Calculated properties

transition-state theory on r2SCAN+rVV10 run on otherwise hydrogen-covered (000-1) face of 4H-SiC with bilayer steps, reaction CH3* + H* → CH4(g) (recombinative desorption) at two neighbouring atoms of a step's edge (Si-CH3 and Si-H), 2.62 nm² surface cell (remark: this method missed its lab check on barriers; a spin crossing wasn't calculated; a state with two lone dangling bonds may have a lower, spin-polarized form) finished: log10 of the rate constant of crossing the barrier in s⁻¹ (1100 °C) = 0.8, log10 of the rate constant of crossing the barrier in s⁻¹ (1350 °C) = 2.8, log10 of the rate constant of crossing the barrier in s⁻¹ (1600 °C) = 4.2
r2SCAN+rVV10 run on Cl-substituted α-Al2O3(0001) (initially bare, 0.7 O replaced per nm², 2 Cl per replaced O), 1.37 nm² surface cell finished: number of broken back bonds in the cell = 0.0
rev-vdW-DF2 run on scission of surface-bound Co(CO)3(NO) into surface-bound Co(CO)3 and NO on Co(0001) (remark: this method missed its lab check; it probably has a faster way to split) finished: energy of the transition state relative to the gas-phase reactant = -2.63 eV
ωB97M-V//ωB97X-D3(BJ) run on the gas-phase dissociative ionization e⁻ + GaFBr → GaBr + F⁺ + 2 e⁻ (remark: not checked against measurements) finished: thermochemical threshold energy at 0 K = 20.51 eV
HISS run on F on O's site in amorphous Ga2O3, at an O site originally bonded to Ga at 1.79 Å, Ga at 1.86 Å, Ga at 1.98 Å, Fermi level at the conduction band minimum, against ½F2 and ½O2 (remark: a learned potential made the glass; not checked against measurements; one site in one model) finished: formation energy (charge +1) = 0.73 eV
PBE0-D3(BJ) run on gaseous P(NHMe)3 finished: shortest P-N distance (centre to ligand) = 1.691 Å, longest P-N distance (centre to ligand) = 1.725 Å, intrinsic atomic orbital charge on the central P = 0.94 e, Bader charge on the central P = 2.10 e
HSE06 ΔSCF on r2SCAN+rVV10 geometries run on α-cristobalite SiO2(101) with OSiMe3 and OH coverages of 2.4 and 2.4 nm⁻², C atom (in C4H8O; bonded to 3 H and C) of reacted butanal (turned into C5H11O (with CH3 from the slab, on Si)), areal coverage of 0.61 per square nanometer (remark: not checked against measurements; one of several forms of this termination; other products may be lower) finished: core-level C 1s binding-energy shift (relative to C bonded to 3 H and C in gaseous butanal) = -0.94 eV
optB86b-vdW on r2SCAN geometries run on CoSi2 (Fm-3m), Ge on Si's site (remark: not checked against measurements) finished: solution energy (against bulk Ge and bulk Si) = 0.68 eV
transition-state theory with Eckart tunneling on PW6B95-D3(BJ)//ωB97X-D3(BJ) run on protolytic elimination of HCl from SiCl(CH3)3 + CH3OH to form Si(CH3)3(OCH3) in the gas phase (remark: the same calculation in ωB97M-V missed its lab check on rates) finished: log10 of the rate constant in cm³ molecule⁻¹ s⁻¹ (100 °C, high-pressure limit) = -28.2, log10 of the rate constant in cm³ molecule⁻¹ s⁻¹ (200 °C, high-pressure limit) = -25.3, log10 of the rate constant in cm³ molecule⁻¹ s⁻¹ (300 °C, high-pressure limit) = -23.4, log10 of the rate constant in cm³ molecule⁻¹ s⁻¹ (400 °C, high-pressure limit) = -22.1
LDA on r2SCAN+rVV10 geometries run on unsupported (011) nanosheet comprising 8 cationic layers of orthorhombic Pca21-ZrO2, bulk P ∥ c, 1×2 cell, 3 × [F⁻(ads) on the +P face, substitutional F_O on the −P face] per 76 Å² cell (remark: not checked against measurements; includes the effect of the field from its faces' net charge; it may have no barrier to the lower form; only metastable) finished: excess energy per surface area (mean of both faces, relative to the crystal and free HF and H2O at 0 K) = 0.763 J/m², energy relative to the bulk monoclinic (P21/c) phase and free HF and H2O at 0 K = 265.4 meV per cation
ωB97M-V//ωB97X-D3(BJ) run on gas-phase dissociation SiI(NMe2)2⁺ → Si(NMe2)2⁺ + I (remark: not checked against measurements) finished: dissociation energy at 0 K = 3.20 eV
PBEsol ΔSCF on r2SCAN+rVV10 geometries run on adsorbate-free Mo(110), surface Mo atom (bonded to 10 Mo, and to O of the adsorbate; level with the adsorbate-free surface's top heavy atom; one of 3 alike) beside intact adsorbed CF3COOH, areal coverage of 0.89 per square nanometer (remark: its lab check passed, but had no case like this) finished: core-level Mo 3d5/2 binding energy (from the Fermi level, calibrated to one measured line) = 227.83 eV, core-level Mo 3d5/2 binding-energy shift (relative to the substrate's own line) = -0.06 eV
HSE06 run on self-trapped holes (a peroxide at charge +2) in amorphous Ga-Zn oxide (Ga:Zn = 5:1), on atoms within a few Å of an O site at the top of the valence band, originally bonded to Ga at 1.88 Å, Ga at 1.91 Å, Zn at 1.92 Å (remark: a learned potential made the glass; not checked against measurements, and a related check on crystals missed; a single hole may be bound too weakly; one site in one model) finished: effective correlation energy U = -0.78 eV
optB88-vdW//rev-vdW-DF2 run on surface reaction TiBr4* → TiBr3* + Br* on the Al-terminated γ-TiAl(110) surface (remark: the same calculation in rev-vdW-DF2 missed its lab check) finished: activation barrier from the adsorbed reactant = 0.37 eV, energy of the transition state relative to the gas-phase reactant = -2.05 eV
r2SCAN+rVV10 run on one Ta atom on suspended single-layer 1H-MoS2 with two adjacent S2 double vacancies, each an empty column, TS for passing through the sheet finished: deformation energy of the sheet = 3.45 eV
a collision-limit estimate on r2SCAN-D4//PBE0-D3(BJ) run on the gas-phase reaction Ba(NMe2)2 → Ba(NMe2) + NMe2 (remark: not checked against measurements) finished: log10 of an upper bound on the high-pressure rate constant in s⁻¹ (200 °C) = -7.9, log10 of an upper bound on the high-pressure rate constant in s⁻¹ (300 °C) = -3.2, log10 of an upper bound on the high-pressure rate constant in s⁻¹ (400 °C) = 0.1
B2GP-PLYP-D3(BJ)//ωB97X-D3(BJ) run on W(CO)2⁺ + N2 + 2e⁻ channel in electron ionization of gas-phase W(CO)2(N2) (remark: not checked against measurements; a ground state's spin is unsure) finished: thermochemical threshold energy at 0 K = 9.08 eV
transition-state theory on optB88-vdW//r2SCAN+rVV10 run on clean tungsten (110) surface, reaction Hf(MeCp)2Me(OMe) → Hf(MeCp)2(OMe)* + Me* (Hf(MeCp)2Me(OMe) = methoxo(methyl)bis(methylcyclopentadienyl)hafnium) at a full inhibitor layer of acetic acid (bound by AcOH → C2H3O2* + ½ H2; 7.4 per nm²), less one molecule per cell,, lateral cell area 1.48 nm², under 10 Pa of gas (remark: not checked against measurements; from a constrained structure, not a true saddle; the inhibitors move aside, over an unknown barrier; with estimated vibrations) finished: log10 of the rate constant of the reaction from the adsorbed state in s⁻¹ (250 °C) = -29.0
PBEsol on r2SCAN+rVV10 geometries run on anatase TiO2 supercell of 8 formula units with 1 Ti replaced by Sc and 1 H added interstitially, lowest-energy ordering found, mechanically free, monoclinic Cm, ideal anatase axes chosen so that a ≤ b (remark: this method missed its lab check) finished: optical permittivity along a = 6.47, optical permittivity along b = 6.07, optical permittivity along c = 5.82
r2SCAN run on F on O's site in amorphous InGaZnO4 (cooled at 3 K/ps), charge -1, as a fluoride ion, with two electrons trapped near it, with F bonded to In at 2.08 Å, In at 2.26 Å (remark: a learned potential made the glass; in a larger cell the conduction band may take its electrons; the ion has left its site, so it's more like an interstitial near a neutral vacancy) finished: highest harmonic wavenumber of the defect's atoms, with the host held = 427 cm-1, Bader charge of that F = -0.80 e
r2SCAN+rVV10 run on unsupported (011) nanosheet comprising 8 cationic layers of orthorhombic Pca21-HfO2, polarization along c, fluorine substituted for oxygen 2:1 on both surfaces, 2 O replaced per surface per 37 Å² cell (remark: the same calculation in HSE06 missed its lab check; the k-mesh can miss a band edge) finished: ionisation energy (from the bulk band edge, polarization's positive face) = 8.80 eV, ionisation energy (from the bulk band edge, polarization's negative face) = 10.74 eV
HSE06 (partly with r2SCAN force constants) + T-matrix and Boltzmann transport run on wurtzite AlN (P63mc), Sn on Al's site, charge +1, no free-carrier scattering, averaged over directions (remark: the same calculation in r2SCAN missed its lab check on dopants that give free carriers; the defect's scattering is probably a little low) finished: threshold defect concentration (lowering the lattice thermal conductivity at 300 K by 10%) = 2.7e+18 cm⁻³, threshold defect concentration (lowering the lattice thermal conductivity at 300 K by 50%) = 5.6e+19 cm⁻³
PBEsol run on tetragonal WSi2 (No. 139), random substitution of silicon by boron, 3.2 defects per 100 lattice sites, i.e. 5% of the Si sublattice finished: density of states at the Fermi level = 0.17 states/(eV atom)
PBEsol on HSE06 geometries run on diamond cubic Si (Fd-3m), Pd on Si's site next to interstitial H, charge 0, spin 1/2, about C1 symmetry, nucleus: H with 1 Pd at 1.66 Å and 1 Si at 1.70 Å, part of the defect, 2.57 Å from the atom with the most spin finished: isotropic ¹H hyperfine coupling a = -7.38 MHz, axial ¹H hyperfine coupling b (A∥ = a + 2b) = -2.31 MHz, net spin on the atom (in its Voronoi cell) = 0.022 electrons